Formula  Space group  Case  Functional  d(Si–Si) of the most stretched bond at a biaxial strain of 10% [angstrom]  d(Si–Si) of the most stretched bond at a biaxial strain of 12% [angstrom]  d(Si–Si) of the most stretched bond at a biaxial strain of 14% [angstrom]  d(Si–Si) of the most stretched bond at a biaxial strain of 16% [angstrom]  d(Si–Si) of the most stretched bond at a biaxial strain of 18% [angstrom]  d(Si–Si) of the most stretched bond at a biaxial strain of 20% [angstrom]
cubic silicon  No. 227  under equibiaxial tensile strain in the (111) plane, relaxed along the normal  r2SCAN  2.538  2.577  2.616  2.655  2.696  2.737